Computed values

[r²SCAN] ordered Ge0.1Si0.9 (space group Cm), neutral Li at an interstitial site (Li_i), periodic cell with 30 atoms: largest shift of a host atom = 0.085 Å
[vdW-DF2] (101) Ba3In2O6 surface (space group I4/mmm), 4.1 Å slab: electron affinity = 3.30 eV
[PET-OMat-S (machine-learned potential)] Ga2AlP2Sb (space group P3m1): energy of formation = -0.32 eV per atom
[PBE0@PBE] ordered Hf0.5Zr0.5S2 (space group C2/m), 2D slab, N = 2 layers: ionization potential = 7.24 eV
[PBE] ordered W0.5Mo0.5N (space group Pmm2), neutral vacant N site (Va_N) (next to 2 Mo and 4 W), periodic cell with 32 atoms: density of states within about 0.4 eV of the Fermi level = 0.446 states/eV per atom
[PBE] sodium ferrate(VI) (space group Cmcm), Mg substitutional on Na (Mg_Na) (6-fold site), doped with 8.33% magnesium: net spin moment of the cell = 11 μB, largest spin moment on one atom = 1.099 μB
[PBE] LaRu3SiSb (space group P-6m2): density of states within about 0.2 eV of the Fermi level = 0.864 states/eV per atom
[MACE-MPA-0+D3(BJ) (machine-learned potential)] WMo3S8 (space group Pmm2), neutral S vacancy (site 3 of 4), 24-atom cell, from the pure elements: defect formation energy = 3.18 eV
[SevenNet-0 (machine-learned potential)] (0001) Fe3Co2 surface (space group R-3m), 8.2 Å slab: surface energy = 2.24 J/m²
[r²SCAN] CsPbICl2 (space group P4/mmm): mean electron mass = 0.20 electron masses
[AM05] (110) lutetium disilicate surface (space group C2/m), 15.9 Å slab: ionization potential = 6.48 eV
[PBEsol] TaSiC2 (space group P3m1), As substitutional on C (As_C) (next to 4 Ta), 1 of 16 replaced: lattice constant a = 3.189 Å, lattice constant c = 11.20 Å, mean distance from the doped site to its 4 nearest neighbours = 2.473 Å, change in volume per atom = 1.356 %